First-principles data

Q: What does DFT (LDA) give for polar orthorhombic (Pca21) Hf0.5Zr0.5O2 with Ti on 12.5% of the cation sites ((001) film with ε_xx = ε_yy = 0% in the film plane, one Hf14Zr14Ti4O64 SQS supercell, all polar units switched together via the tetragonal phase) (remark: the same calculation in r2SCAN+rVV10 missed its lab check; the tetragonal structure is distorted; real films switch at far lower fields)?
A: The intrinsic E_c from the steepest slope of the path (forward) is 11.6 MV/cm and the backward intrinsic coercive field (maximum-slope estimate from the switching path) is 14.1 MV/cm.